DFT results

| Formula | Symmetry | System | Functional | Remark | Result |
|---|---|---|---|---|---|
| Al2SiO5 (amorphous) | - | one triplet O2 molecule, at one cell's bottleneck, in a ring of 3 Al, 4 Si and 7 O atoms, centred 1.56 Å from the nearest atom of the undisturbed glass, closest contact O to O 2.28 Å, at the transition state | r²SCAN+rVV10 | a learned potential made the glass; bonds of the glass change; the search can miss sites where the gas takes an electron or reacts | harmonic wavenumber of the guest with the glass held still (highest mode) 1570 cm-1; harmonic wavenumber of the guest with the glass held still (2nd highest mode) 340 cm-1; harmonic wavenumber of the guest with the glass held still (3rd highest mode) 320 cm-1; harmonic wavenumber of the guest with the glass held still (4th highest mode) 230 cm-1; harmonic wavenumber of the guest with the glass held still (5th highest mode) 160 cm-1 |
| unsupported 4-cation-layer Hf0.5Zr0.5O2 (001) slab cleaved from the centrosymmetric orthorhombic Pbcn phase | - | indices in the a, b, c = 5.0, 5.7, 5.2 Å setting, Hf/Zr alternating plane by plane, adsorbate-free | one-shot HSE06 on r²SCAN+rVV10 orbitals and geometries | this method missed its lab check; the k-mesh can miss a band edge | ionisation energy (from the bulk band edge, mean of both faces) 8.27 eV |
| Cu(100) with 1.0 Br/nm² on the terrace | - | etch step *Cu + *Br → CuBr(g) (the Cu is an adatom, and takes Br from the terrace), 1.01 nm² surface cell | RPBE//r²SCAN+rVV10 | not checked against measurements | activation barrier 0.10 eV; reverse barrier (from the adsorbed products) 0.04 eV; overall barrier (largest rise from any state to a later one, desorption included) 1.95 eV |
| InGaZnO4 in a low-density amorphous state at 5.53 g/cm³ | - | O atom (bonded to 1 In and 2 Ga; 3.11 Å from the defect) at an O vacancy holding one H (charge -1; as H on metal; the missing O was bonded to 1 In and 2 Ga; nearest metals Ga at 1.6 Å, In at 2.3 Å, Ga at 2.6 Å, Zn at 3.5 Å and Ga at 3.5 Å) | LAK on r²SCAN geometries | such values missed their lab check; a learned potential made the glass; metals trap two of the electrons, and in HSE06 such forms are almost never as stable as charge +1; includes a lasting rearrangement of the glass | quadrupole coupling C_Q of ¹⁷O 2.95 MHz |
| scission of surface-bound BH2N(CH3)2 into surface-bound N(CH3)2 and BH2 on Mo(111) | - | - | optB88-vdW//rev-vdW-DF2 | not checked against measurements | reaction energy (each species adsorbed separately) -0.27 eV |
| α-cristobalite SiO2(101) with single silanols (one OH per surface Si) at 4.9 per nm² | - | reaction O-HfCl3* + HCOOH → O-HfCl2(O2CH)* + HCl (co-reactant's ligand exchange; following O-H* + HfCl4 → O-HfCl3* + HCl; the grafted Hf is bonded to one O and one OH of the surface), 1.63 nm² surface cell | transition-state theory on RPBE//r²SCAN+rVV10 | r2SCAN+rVV10 missed its lab check on barriers; the products lie above the transition state; the saddle may be that of another motion | log10 of the rate of crossing the barrier in s⁻¹ (from the gas at 1 Torr, per free site, 100 °C) -2.8; log10 of the rate of crossing the barrier in s⁻¹ (from the gas at 1 Torr, per free site, 200 °C) -2.0; log10 of the rate of crossing the barrier in s⁻¹ (from the gas at 1 Torr, per free site, 300 °C) -1.4; log10 of the rate of crossing the barrier in s⁻¹ (from the gas at 1 Torr, per free site, 400 °C) -1.0; log10 of the rate constant of crossing the barrier in s⁻¹ (from the adsorbed state, 100 °C) 5.8; log10 of the rate constant of crossing the barrier in s⁻¹ (from the adsorbed state, 200 °C) 7.3 |
| HfSiO4 | I41/amd | N on O's site, charge +3, spin 1, about C1 symmetry, nucleus: O with 1 Si at 1.63 Å and 2 Hf at 2.10 to 2.26 Å, 2.88 Å from the atom with the most spin | PBEsol on HSE06 geometries | this charge is never the stable one; a lower, rearranged state exists | isotropic ¹⁷O hyperfine coupling a -1.64 MHz; axial ¹⁷O hyperfine coupling b (A∥ = a + 2b) -1.31 MHz; quadrupole coupling eQVzz/h of ¹⁷O -2.55 MHz; net spin on the atom (in its Voronoi cell) 0.014 electrons |
| amorphous WO3 with 4.1 OH per nm² (a model of tungsten's native oxide) versus methylated amorphous SiO2 (a model of SiOCH), with 2.8 Si-CH3 and 1.4 OH per nm² | - | initial uptake of bis(ethylcyclopentadienyl)ruthenium after the inhibitor butylphosphonic acid (100 Pa; a full layer wherever it stays), precursor partial pressure 10 Pa | transition-state theory on optB88-vdW//r²SCAN+rVV10 (no better than guessing on published processes) | r2SCAN+rVV10 missed its lab check on sticking probabilities; first steps on ideal surfaces, not a film's selectivity; one patch of a glass that a learned potential made; the limits are for a further step that takes 1 s or no time; the slab may have a lower form; this approach missed its lab check on selectivity; uptake on oxidised W is rough | lower limit of log10 of the uptake rate on oxidised W over that on SiOCH (150 °C) 8.8; upper limit of log10 of the uptake rate on oxidised W over that on SiOCH (150 °C) 14.3 |
| Si(110) surface with all other sites capped by H | - | band of the twist of SiH2 bonded to Cl and Si (one mode per cell) at the reacting site after the step SiH2Cl2(g) → SiH2Cl* + Cl* (at two bonded surface atoms (bare Si and bare Si)), cell area 1.3 nm² | rev-vdW-DF2 | not checked against measurements; the product may have lower forms | infrared intensity (per cell, field normal to the surface) 1.1 km/mol |
| amorphous In-Ga-Zn oxide (In:Ga:Zn = 1:3:6) | - | H atom (of a hydroxyl; nearest O at 1.002 and 1.73 Å; its O has Zn at 2.03 Å (which has 4 O), Zn at 2.11 Å (5 O), In at 2.28 Å (5 O)) at interstitial H (charge +1; as a hydroxyl; nearest metals Zn at 2.4 Å, Zn at 2.5 Å, Zn at 2.7 Å, Ga at 2.9 Å and In at 2.9 Å) | r²SCAN | such values missed their lab check, which had only other elements; a learned potential made the glass | quadrupole coupling C_Q of ²H 0.193 MHz; field-gradient asymmetry η 0.04 |
| the transition state of the gas-phase reaction Hf(CH3O)3Cp + cyclo[NHSiH2NHSiH2] → Hf(cyclo[NSiH2NHSiH2])(CH3O)2Cp + CH3OH | - | singlet path; second reactant: a molecular model of a silazane ring of two Si; surface modeled: silicon nitride | ωB97X-D3(BJ) | - | Hf-O distance (breaking bond) 2.25 Å; Hf-O Mayer bond order (breaking bond) 0.49; H-N distance (breaking bond) 1.41 Å; H-N Mayer bond order (breaking bond) 0.29; Hf-N distance (forming bond) 2.22 Å; Hf-N Mayer bond order (forming bond) 0.59 |
| an O vacancy near the interface of SiO2 on Si(001) | - | 0.6 Å into the amorphous SiO2 from interface 2, at a site bonded to 2 Si | r²SCAN | one site in one model; the same calculation in HSE06 missed its lab check | effective correlation energy U (charge +1) -1.28 eV |
| gas-phase reaction Rh(EtCp)(CO)2 → Rh(CO)2 + EtCp | - | - | a collision-limit estimate on ωB97M-V//PBE0-D3(BJ) with Lindemann falloff | not checked against measurements; unsure, as CCSD(T) disagrees | log10 of an upper bound on the rate constant in s⁻¹ (300 °C, in 100 Pa of N2) -12.4 |
| Si0.5Ge0.5(100)-(2×1), with one H on each dimer atom, after replacing 0.8 H per nm² by F | - | reaction H(surface) + 1/2 F2(g) → F(surface) + 1/2 H2(g), 1.23 nm² surface cell | r²SCAN+rVV10 | this method missed its lab check on metals; one random arrangement of the alloy | mean reaction energy (from zero up to this coverage) -3.84 eV |
| a free-standing (100) film of 4 cation layers cut from monoclinic (P21/c) HfO2 | - | bare | PBEsol on r²SCAN+rVV10 geometries | not checked against measurements | surface energy (mean of both faces) 1.81 J/m2; energy relative to the bulk monoclinic (P21/c) phase 767.9 meV per cation; magnitude of the difference between its faces' vacuum levels 0.00 eV |
| an isolated pair of neutral Xe and Au atoms | - | lowest electronic state found | scalar-relativistic r²SCAN | - | highest occupied orbital energy (2.6 Å apart) -5.16 eV; highest occupied orbital energy (2.8 Å apart) -5.41 eV |